## InGaO<sub>3</sub> (R32), biaxially strained by +1.2% in the (0001) plane
HSE06@PBE results
theoretical E<sub>gap</sub>: 2.73 eV
experiment: unstrained InGaO3 (β-Ga2O3 type, C2/m): band gap 3.3 eV (approximate)